Computed values

formula; space group; system; theory; result; measured
InAgSe2; R-3m; -; r2SCAN; formation energy per atom -0.47 eV per atom; InAgSe2 (I-42d): formation enthalpy = -241.8 kJ/mol
SnLi; I2_13; -; isotropic Eliashberg theory in r²SCAN; T_c obtained from the isotropic Eliashberg equations with the r²SCAN functional 2.3 K; -
La2CaO4; Fd-3m; -; r2SCAN; formation energy per atom -3.39 eV per atom; -
HfCdF6; R-3; -; r2SCAN; V/N 17.1 Å³ per atom; -
Zr2CSb; P63/mmc; -; r2SCAN; "volumetric mass density 7.28 g/cc; E_compound − E_competing phases 13 meV/atom; cohesive energy E_c 6.29 eV per atom; Fermi-level density of states 0.50 per eV per atom"; -
NbAu2RbS4; I222; -; HSE06; calculated E_g^dir 1.50 eV; -
Ga2Mg2Li; P4/m; -; r2SCAN; "volumetric mass density 3.61 g/cc; E_compound − E_competing phases 71 meV/atom; cohesive energy E_c 2.30 eV per atom; Fermi-level density of states 0.29 per eV per atom"; -
Y2AsO4N3; P-1; -; r²SCAN+rVV10; "total bandwidth of hyperbolic dispersion 571 cm^-1; frequency of the softest polar mode 81 cm^-1"; -
WTeO6; R-3; -; HSE06; calculated band gap 3.47 eV; -
delafossite RhCuO2; -; temperature: 300, mass of: O, mass: 32.0; Boltzmann equation in r²SCAN, with O's mass set to 32; "share of κ_lat due to interband phonon tunnelling at room temperature (r2SCAN, Boltzmann equation, mass substitution on one element) 0.0 %; r2SCAN BTE 4ph share of heat-carrying phonon scattering at room temperature with mass substitution on one element 16 %; phonon mean free path at 50% cumulative lattice thermal conductivity at room temperature (BTE, r2SCAN, one element's mass changed) 84.2 nm"; -
Bi2Pb4O7; Fmm2; -; r²SCAN+rVV10; "volumetric mass density 9.01 g/cc; E_compound − E_competing phases 69 meV/atom; cohesive energy E_c 4.11 eV per atom"; -
PdPS; P21/c; -; r2SCAN; "optical dielectric constant 14.90; lowest zone-centre optical mode frequency 65 cm^-1; highest zone-centre vibrational frequency including the LO shift 488 cm^-1; Pekar factor 1/ε_∞ − 1/ε_0 0.0063"; -
LiCuIn2O4; P-3m1; -; r2SCAN; V/N 12.2 Å³ per atom; -
Mg2ScTaO6; R32; -; HSE06; calculated E_g^dir 5.32 eV; -
SnCoF6; R-3; -; r²SCAN+U; "maximum atomic magnetic moment μ_max 2.66 μ_B; magnetisation μ_0M 0.00 T; magnetic energy difference ΔE = E_other − E_FM (lowest-energy other order) -1 meV per magnetic atom"; -
NiK2P2; Cmcm; -; r²SCAN+rVV10; "minimum optical vibrational frequency 89 cm^-1; highest zone-centre vibrational frequency including the LO shift 503 cm^-1"; -